Computed values

optB88-vdW run on ordered W0.5Mo0.5Pt2 (P4/mmm, #123), [001] axis strained uniaxially by +2.4% finished: theoretical E_gap = 0.00 eV
GAM run on PtIrAl2 intermetallic (Fm-3m, #225) (remark: doubtful: the cell is unstable against strain in DFT) finished: single-crystal elastic constant C11 = 165.1 GPa, single-crystal elastic constant C12 = 212.1 GPa, single-crystal elastic constant C44 = 134.3 GPa
HSE12s run on scandium titanium nitride ScTiN (P-6m2, #187) finished: mean atomic volume = 13.7 Å^3/atom
MS0 run on TiSn2S2Se4 (P-3m1, #164) finished: harmonic mean of the directional hole effective masses = 0.486 m_0
SevenNet-0+D3(BJ) (machine-learned potential) run on Bi2Au3La3SbH3 (R3, #146) finished: formation energy per atom = -0.66 eV per atom
r²SCAN+rVV10 run on NiAs-type TiS, ε = -3.6% along [1-100], all other strain components zero finished: electronic density of states near the Fermi level (within about 0.2 eV) = 0.480 states/eV per atom, average vF = 2.890 10⁵ m/s, strain energy = 13.36 meV/atom, σ_uniaxial (tensile > 0) = -8.655 GPa
WC run on BaSiN2 (I-42d, #122) finished: harmonic mean of the directional hole effective masses = 0.753 m_0
BLYP run on Ga3SbNAs3 (Pmm2, #25), fixed Ga3AlNAs3 cell finished: electronic density of states near the Fermi level (within about 0.2 eV) = 0.378 states/eV per atom